## rutile tin(IV) oxide [P42/mnm], N–N defect pair (NO–NO), charge 0, spin 1, approx. C2h
PBEsol on HSE06 geometries results
total spin population on the N atoms: 1.70 electrons
total spin population on the O atoms: 0.33 electrons
total spin population on the Sn atoms: -0.03 electrons

## ZrSiO4 [I41/amd], N on O's site next to a vacancy of O, charge +2, spin 1/2, about Cs symmetry
r²SCAN on HSE06 geometries results
total spin population on the N atoms: 0.86 electrons
total spin population on the O atoms: 0.16 electrons
total spin population on the Si atoms: 0.01 electrons
total spin population on the Zr atoms: -0.02 electrons

## disilicon dinitride oxide [Cmc21], N–N defect pair (NO–NO), net charge +1, electron spin 1/2, roughly Cs local symmetry
r²SCAN on HSE06 geometries results
total spin population on the N atoms: 0.96 electrons
total spin population on the O atoms: 0.01 electrons
total spin population on the Si atoms: 0.03 electrons